DFT results

* anatase TiO2 co-doped with 1 Y and 1 P on Ti sites per 16 formula units, lowest-energy arrangement found, stress-free, space group Pm, axes of the ideal anatase cell with a ≤ b, single domain at 0 K, clamped strain: DFT-PBEsol (remark: the same calculation in r2SCAN+rVV10 missed its lab check; the cell is polar, so this may be a frozen ferroelectric's response) min. principal dielectric constant (static) 24.2, second-largest eigenvalue of the total (electronic + ionic) dielectric tensor 56.0, static relative permittivity εr (maximum principal value) 88.3
* perovskite BaTiO3 with 2 Ca for Ba and 2 Zr for Ti in 8 formula units, one quasi-random cell, stress-free, space group Cm, pseudocubic axes a ≤ b ≤ c, single domain at 0 K and fixed strain: DFT-PBEsol (remark: the same calculation in r2SCAN+rVV10 missed its lab check; functionals disagree over twofold along one direction; the cell is polar, so this may be a frozen ferroelectric's response; its symmetry isn't settled) min. principal dielectric constant (static) 23.7, second-largest eigenvalue of the total (electronic + ionic) dielectric tensor 64.3, static relative permittivity εr (maximum principal value) 68.1
* (Mg, Sb) co-doped rutile TiO2 with 1 Mg and 2 Sb on Ti sites in 16 formula units, lowest-energy configuration found, relaxed to zero stress, space group P1, ideal rutile axes with a ≤ b, single domain at 0 K and constant strain: DFT-PBEsol (remark: the same calculation in r2SCAN+rVV10 missed its lab check; the rutile cell can't hold a distortion that may lower it; a very soft mode makes the permittivity uncertain along one axis; functionals disagree on whether it's polar; the cell is polar, so this may be a frozen ferroelectric's response; undoped rutile TiO2 comes out much too soft) min. principal dielectric constant (static) 102, second-largest eigenvalue of the total (electronic + ionic) dielectric tensor 111, static relative permittivity εr (maximum principal value) 610
* perovskite CaTiO3 with 1 La for Ca and 1 Sc for Ti in 8 formula units, one quasi-random cell, stress-free, space group P1, pseudocubic axes a ≤ b ≤ c, single domain at 0 K and fixed strain: DFT (LDA) (remark: the same calculation in r2SCAN+rVV10 missed its lab check; the perovskite cell's tilts and polarity may come from its cation order; functionals disagree on how polar it is; the cell is polar, so this may be a frozen ferroelectric's response; r2SCAN+rVV10 overestimates undoped CaTiO3's permittivity) min. principal dielectric constant (static) 156, second-largest eigenvalue of the total (electronic + ionic) dielectric tensor 203, static relative permittivity εr (maximum principal value) 362